Simulation summary

Formula & Symmetry & Case & Theory & Remark & Result & observed \\
\hline
orthorhombic BaNb2O6 (barium metaniobate) & Pbam, #55 & native oxygen interstitial & DD-RSH-CAM & - & transition level above valence band (+2/0) 2.04 eV; transition level below conduction band (+2/0) 3.09 eV; transition level above valence band (0/-2) 3.08 eV; transition level below conduction band (0/-2) 2.05 eV & - \\
benitoite-type BaSi4O9 & - & substitutional iron on the silicon site, on the 2c lattice site with fractional coordinates 1/3, 2/3, 0 & r²SCAN with HSE06 band edges & - & transition level above valence band (+1/0) 1.39 eV; transition level below conduction band (+1/0) 4.80 eV; transition level above valence band (0/-1) 2.30 eV; transition level below conduction band (0/-1) 3.89 eV; transition level above valence band (-1/-2) 5.71 eV; transition level below conduction band (-1/-2) 0.48 eV & - \\
trigonal SrSnTeO6 & P312, #149 & substitutional aluminum on the tin site & hybrid DFT (HSE06) & further charges may be stable & transition level above valence band (0/-1) 1.25 eV; transition level below conduction band (0/-1) 3.34 eV & - \\
cubic ZnO (zinc monoxide) & F-43m, #216 & substitutional nitrogen on the oxygen site & r²SCAN with HSE06 band edges & further charges may be stable & transition level above valence band (0/-1) 1.69 eV; transition level below conduction band (0/-1) 0.71 eV & ZnO (P63mc): defect level above the valence band = 1.45 eV (single crystal, for N, deep acceptor, N on O site, charge transition level, excitation photoluminescence) \\
CdZn4O5 & I-4m2 & Al on Zn's site, site 4e at 0 0 0.39 & DD-RSH-CAM & - & transition level above valence band (+1/0) 2.89 eV; transition level below conduction band (+1/0) 0.02 eV & - \\
orthorhombic NaLaGa4S8 & Fddd, #70 & interstitial hydrogen & hybrid DFT (HSE06) & - & transition level above valence band (+1/-1) 2.20 eV; transition level below conduction band (+1/-1) 1.02 eV & - \\
YScO3 & P63cm & Zr on Sc's site & hybrid DFT (HSE06) & - & transition level above valence band (+1/0) 4.17 eV; transition level below conduction band (+1/0) 0.70 eV; transition level above valence band (0/-1) 4.68 eV; transition level below conduction band (0/-1) 0.19 eV & - \\
trigonal Ge3SiO8 & P3221, #154 & native oxygen interstitial & r²SCAN with HSE06 band edges & - & transition level above valence band (-1/-2) 4.31 eV; transition level below conduction band (-1/-2) 1.54 eV & - \\
orthorhombic Bi2O2(SeO4) & Ccce, #68 & oxygen vacancy, atomic position 16i: 0.16, 0.18, 0.41 & DD-RSH-CAM & further charges may be stable & transition level above valence band (+2/0) 1.89 eV; transition level below conduction band (+2/0) 2.45 eV & - \\
orthorhombic PtF4 (platinum(IV) fluoride) & Fdd2, #43 & substitutional thulium on the platinum site & r²SCAN with HSE06 band edges & further charges may be stable; 4f levels left out & transition level above valence band (0/-1) 1.44 eV; transition level below conduction band (0/-1) 1.99 eV & - \\
tetragonal DyBi2O4I & P4/mmm, #123 & bismuth antisite on the dysprosium site & r²SCAN with HSE06 band edges & further charges may be stable; 4f levels left out & transition level above valence band (+2/+1) 0.11 eV; transition level below conduction band (+2/+1) 2.06 eV; transition level above valence band (+1/0) 0.16 eV; transition level below conduction band (+1/0) 2.01 eV & - \\
rhombohedral Sr2Ca(BO3)2 & R-3m, #166 & oxygen vacancy & r²SCAN with HSE06 band edges & further charges may be stable; The perfect crystal gains by a distortion that a defect or a carrier set off in another calculation, so it is probably unstable at 0 K, and these numbers are for the undistorted form & transition level above valence band (+2/+1) 2.67 eV; transition level below conduction band (+2/+1) 2.55 eV; transition level above valence band (+1/0) 3.05 eV; transition level below conduction band (+1/0) 2.17 eV & - \\